* alpha-aluminium oxide, Au_Al, charge +1, spin 1/2, about C1 symmetry, nucleus: O with 3 Al at 1.91 to 2.08 Å and 1 Au at 2.01 Å, 2.01 Å from the atom with the most spin: DFT-HSE06 principal ¹⁷O hyperfine value (smallest in size) -8.75 MHz, principal ¹⁷O hyperfine value (middle in size) -8.80 MHz, principal ¹⁷O hyperfine value (largest in size) -29.7 MHz, core-polarization part of the isotropic ¹⁷O hyperfine coupling 5.15 MHz
* monoclinic zirconium oxide (P2_1/c), Se_O, charge +1, spin 1/2, on the O site with 3 Zr at a mean 2.09 Å, about C1 symmetry, nucleus: O with 3 Zr at 2.09 to 2.20 Å, 2.58 Å from the atom with the most spin: DFT-HSE06 (remark: this charge is never the stable one) principal ¹⁷O hyperfine value (smallest in size) -4.80 MHz, principal ¹⁷O hyperfine value (middle in size) -5.02 MHz, principal ¹⁷O hyperfine value (largest in size) -26.5 MHz, core-polarization part of the isotropic ¹⁷O hyperfine coupling 5.86 MHz